DFT results

1. O16 Sb1 Sc1 Sn7 Ti3 (P2/m): r²SCAN net magnetic moment μ 0.00 Bohr magnetons per atom
2. Fe2(TeO3)3 (P63/m): r²SCAN net magnetic moment μ 0.00 Bohr magnetons per atom
3. niobium indium carbide (Cmcm): r²SCAN net magnetic moment μ 0.00 Bohr magnetons per atom
4. BaTi10Ga26O5 (I4/mmm): r²SCAN net magnetic moment μ 0.00 Bohr magnetons per atom